First-principles data

the reaction N2H4* → 2 NH2* on Ru(0001) precovered with 5.9 CH3 per nm², 1.02 nm² cell; rev-vdW-DF2; N–N distance at the transition state (breaking bond) 1.80 Å; imaginary frequency of the transition state (magnitude, rigid slab) 449 cm⁻¹; net Bader charge on the adsorbate in the activated complex -0.08 e; ΔE_ZPE‡ for the forward reaction -0.10 eV